First-principles data

triclinic C$_2$KN$_5$O$_2$ (P$\bar{1}$, no. 2) by r2SCAN → m$_e$* 23.00 mₑ
rhombohedral BiCl$_6$CsNa$_2$ (R3, no. 146) by r2SCAN with spin–orbit coupling → hole-band spin splitting 24 meV, conduction-band spin splitting 20 meV, coefficient α of the linear-in-k spin splitting in the conduction band 0.18 eV Å
orthorhombic La$_3$Sn$_2$Y (Ibam, no. 72) by r2SCAN (remark: metallic, and in good metals electrons carry most of the heat) → B/G 2.05, longitudinal elastic wave velocity (v$_l$) 3.59 km s⁻¹, shear wave velocity 1.96 km s⁻¹, v$_m$ 2.18 km s⁻¹, Debye temperature θ$_D$ 201 K, theoretical minimum κ$_L$ 0.40 W/m-K
monoclinic CsFeO$_5$Rb$_5$Zn (Cm, no. 8) by r2SCAN+U → AFM–PM transition temperature T$_N$ 0.90 K, MFA critical temperature T$_c$ 3.3 K, θ$_{CW}$ -2.6 K, magnon energy bandwidth 0.50 meV, highest magnon speed 0.40 km s⁻¹